We ran r2SCAN+rVV10 on NaPdPSe4 in No. 140 and found that its electrons per atom (filled shells, Pd 4d) is 9.0, its band centre from the valence band top (filled shells, Pd 4d) is -2.37 eV, its electrons per atom (filled shells, P 3p) is 2.9, its electrons per atom (filled shells, Se 4p) is 4.5 and its band centre from the valence band top (filled shells, Se 4p) is -2.91 eV.
We ran DFT (r2SCAN) on La2PdPt3As4 in P-4m2 and found that its electrons per atom (filled shells, Pt 5d) is 8.8, its band centre from the Fermi level (filled shells, Pt 5d) is -4.00 eV, its electrons per atom (filled shells, As 4s) is 1.6, its band centre from the Fermi level (filled shells, As 4s) is -11.74 eV, its electrons per atom (filled shells, As 4p) is 3.5 and its band centre from the Fermi level (filled shells, As 4p) is -4.34 eV.
When V12RhSi3 in No. 47 is calculated with DFT (r2SCAN), the electrons per atom (filled shells, V 3d) is 4.0, the band centre from the Fermi level (filled shells, V 3d) is -1.66 eV, the electrons per atom (filled shells, Rh 4d) is 8.2, the band centre from the Fermi level (filled shells, Rh 4d) is -3.85 eV, the electrons per atom (filled shells, Si 3p) is 3.2 and the band centre from the Fermi level (filled shells, Si 3p) is -3.66 eV.
When YCoNiSi2 in No. 119 is calculated with DFT (r2SCAN), the electrons per atom (filled shells, Y 4d) is 2.3, the band centre from the Fermi level (filled shells, Y 4d) is -2.87 eV, the electrons per atom (filled shells, Co 3d) is 7.9, the band centre from the Fermi level (filled shells, Co 3d) is -2.17 eV, the electrons per atom (filled shells, Ni 3d) is 8.9 and the band centre from the Fermi level (filled shells, Ni 3d) is -2.53 eV.
When Ba2UAs3 in C2/m is calculated with r2SCAN+rVV10, the electrons per atom (filled shells, Ba 5p) is 6.0, the band centre from the valence band top (filled shells, Ba 5p) is -12.73 eV, the electrons per atom (filled shells, U 6d) is 2.7, the electrons per atom (filled shells, U 5f) is 2.8, the band centre from the valence band top (filled shells, U 5f) is -0.47 eV and the electrons per atom (filled shells, As 4s) is 1.6.
We ran DFT (r2SCAN) on ThB12 (thorium dodecaboride) in No. 225 and found that its electrons per atom (filled shells, Th 6d) is 2.4, its band centre from the Fermi level (filled shells, Th 6d) is -4.96 eV, its electrons per atom (filled shells, Th 5f) is 0.7, its band centre from the Fermi level (filled shells, Th 5f) is -2.77 eV, its electrons per atom (filled shells, B 2p) is 2.3 and its band centre from the Fermi level (filled shells, B 2p) is -4.92 eV.
When Ba9In3N2 in No. 164 is calculated with DFT (r2SCAN), the electrons per atom (filled shells, Ba 5p) is 6.0, the band centre from the Fermi level (filled shells, Ba 5p) is -14.00 eV, the electrons per atom (filled shells, In 5s) is 1.7, the band centre from the Fermi level (filled shells, In 5s) is -4.68 eV, the electrons per atom (filled shells, In 5p) is 3.1 and the band centre from the Fermi level (filled shells, In 5p) is -0.58 eV.
We ran r2SCAN+rVV10 on RbPuGeTe3 in No. 11 and found that its electrons per atom (filled shells, Rb 4p) is 6.0, its band centre from the valence band top (filled shells, Rb 4p) is -11.53 eV, its electrons per atom (filled shells, Pu 6d) is 2.1, its electrons per atom (filled shells, Pu 5f) is 5.4, its band centre from the valence band top (filled shells, Pu 5f) is -0.73 eV and its electrons per atom (filled shells, Ge 4s) is 1.7.